Calculated properties

a mean-field microkinetic model on optB88-vdW//rev-vdW-DF2 (worse than guessing on published processes) run on thermal ALD of Ni on Ni(111) from Ni(tmeda)Cl2, then CH3CH(CH3)OH, doses: 10 Pa for 2 s then 100 Pa for 10 s, with 5 s purges, tmeda: tetramethylethylenediamine (remark: this model missed its lab check; the model has no sink for the precursor's carbon, so any that stays limits growth; no growth of Ni; that may be false, as this functional puts deposition too far uphill) finished: net growth per cycle (GPC) of Ni at 100 °C = 0.00 atoms/nm², net growth per cycle (GPC) of Ni at 200 °C = 0.00 atoms/nm², net growth per cycle (GPC) of Ni at 300 °C = 0.00 atoms/nm², net growth per cycle (GPC) of Ni at 400 °C = 0.014 atoms/nm²
ωB97M-V/SMD//B3LYP-D4 with no outer waters run on aqueous [Fe(C8H4O4)(H2O)4]⁺, octahedral, sextet, ligand bound by 2 carboxyl O; ligand, in any protonation state: phthalate finished: min. WBI, Fe–O(ligand carboxyl) = 0.42, highest Fe–O(carboxyl) Wiberg bond order = 0.44, smallest Wiberg bond order among the Fe–OH2 bonds = 0.19, largest Wiberg index between iron and any aqua ligand = 0.22
rev-vdW-DF2 run on AlH(CH3)2* → Al(CH3)2* + H* step on Al-terminated RuAl(100) at a CO precoverage of 11.2 nm⁻², surface cell area 1.07 nm² (remark: this method missed its lab check on clean surfaces' barriers; the surface itself rearranges; the layer rearranges into a higher form than its reference, and a lower one may exist) finished: transition-state energy referenced to the vapour-phase reactant = 1.13 eV
TASK on r²SCAN geometries run on GaP (F-43m) with Te on 6.25% of the P sites (1.5×10²¹ cm⁻³), periodic array of neutral dopants, at the undoped r2SCAN lattice, no spin-orbit coupling (remark: not checked against measurements; the sampled k-points may miss some valleys) finished: ε_F − ε_c for the undoped host with a jellium background at matched electron concentration = 0.330 eV
DFT (r2SCAN) run on amorphous InZnO_x (In/Zn = 5/1), O atom (bonded to 3 In and 1 Zn; 3.14 Å from the defect) at an O vacancy with one H 4.1 Å away (charge +1; as H on metal; the missing O was bonded to 4 In; the metals nearest to the vacant site are In at 2.2 Å, In at 2.3 Å, In at 2.5 Å, In at 2.7 Å and Zn at 2.9 Å) (remark: such values missed their lab check; a learned potential made the glass) finished: ¹⁷O NMR quadrupolar coupling parameter C_Q = 2.52 MHz, EFG asymmetry parameter η = 0.47
r²SCAN molecular dynamics run on bare W(110) slab, one impact of a neutral 75 eV Ar atom, incidence along the surface normal, impact parameter 0.87 Å with respect to first-layer W and 0.84 Å with respect to W at 2.1 Å depth, surface temperature 0 K, depth counted downward from the top host atom (remark: one trajectory, not a mean) finished: potential energy change at 19.4 fs = 39.91 eV, potential energy change at 23.3 fs = 18.54 eV, potential energy change at 36.4 fs = 24.77 eV, potential energy change at 49.6 fs = 17.94 eV, potential energy change at 61.5 fs = 23.16 eV, potential energy change at 73.3 fs = 24.00 eV
harmonic transition-state theory on RPBE//rev-vdW-DF2 run on adsorbed Ta(CH3)3Cl2 splitting into adsorbed Ta(CH3)2Cl2 and adsorbed CH3 on the Si-terminated (10-12) facet of TaSi2, precovered with 3.9 N(CH3)2 nm⁻², surface cell area 1.53 nm² (remark: the layer rearranges into a higher form than its reference, and a lower one may exist; getting through the layer probably has a higher barrier; may be too fast, as any rise to the separated fragments isn't counted; the reactant is unbound in this method, so this means little) finished: log10 k_f(200 °C) in s⁻¹ = -42.0, log10 k_f(300 °C) in s⁻¹ = -33.3, log10 k_f(400 °C) in s⁻¹ = -27.2
ωB97X-D3(BJ) run on gaseous V(SiMe3)Cl3, name: trichloro(trimethylsilyl)vanadium finished: Hirshfeld atomic charge of V = 0.26 e, Hirshfeld fragment charge of the Me3Si group = 0.13 e, minimum Hirshfeld atomic charge q(Cl) = -0.14 e, maximum Hirshfeld atomic charge q_max(Cl) = -0.10 e, unpaired spin population on vanadium from Hirshfeld analysis = 1.02, Hirshfeld group spin population of Si(CH3)3 = -0.07